Compound  Space group  Method  Remark  Formation energy [eV per atom]
FePt2  Immm, No. 71  r2SCAN meta-GGA  -  -0.28
C2N3Ti5  P-6m2, No. 187  optB86b-vdW  -  -1.06
Cu4MgMnS8Si2  Pm, No. 6  r2SCAN meta-GGA  -  -0.80
CaZnSn  C2/m  HSE06 hybrid DFT  -  -0.46
Ge3PbSi3Sn  Pm, No. 6  HSE06 hybrid DFT  -  0.19
Al5GaN5Sb  P3m1, No. 156  PET-OMat-S (machine-learned potential)  -  -0.98
CdHgS7Zn5  R3m, No. 160  N12  doubtful: it includes the strain energy of another functional's geometry  -0.61
InGa4N5  I-4m2  DFT (PBEsol)  -  -0.43
BCd2  P-3m1, No. 164  DFT (PBEsol)  -  0.26
CaLaSe2  P4/mmm, No. 123  DFT (PBEsol)  -  -2.00
MgRhZn  Amm2, No. 38  r2SCAN meta-GGA  -  -0.45
CN3V2Zr2  Cmmm, No. 65  PET-OMat-S (machine-learned potential)  -  -1.18
CMgTi3  Pm-3m, No. 221  r2SCAN meta-GGA  -  -0.42
Cl5Cs2FKPd  Cm, No. 8  SevenNet-l3i5 (machine-learned potential)  -  -1.56
Sc4Cu3Ag  Im-3m  r2SCAN meta-GGA  doubtful: it includes the strain energy of another functional's geometry  -0.26
AlBr5ClRb  P1, No. 1  DFT (PBEsol)  -  -1.25